DFT results

Al(EtCp)(CH3) adsorbed on Al/Ru-terminated RuAl(110)
functional: rev-vdW-DF2
remark: an adsorbate's ring lies on the surface, and has nearly left its metal; some starts fell apart, so it may be short-lived
shortest interfacial Al–Ru bond, adsorbate Al to surface Ru: 2.52 Å
shortest bond between an Al atom of the adsorbate and an Al atom of the surface: 2.61 Å
shortest interfacial C–Ru bond, adsorbate C to surface Ru: 2.23 Å
shortest interfacial C–Al bond, adsorbate C to surface Al: 2.27 Å
length of the longest Al-C bond within the adsorbed species: 2.25 Å
longest C–C bond in the adsorbed species: 1.53 Å